Computed values

Rb3Cr2Cl9 (P63/mmc), neutral Cl vacancy (5-fold site), 28-atom cell by PBEsol => mean outward shift of the defect site's first shell of neighbours 0.084 Å, largest shift of a host atom 0.297 Å